Computed values

- alpha-BIBO: DFT (r2SCAN) nearest-neighbour B–O distance 1.34 angstrom, nearest-neighbour Bi–O distance 2.11 angstrom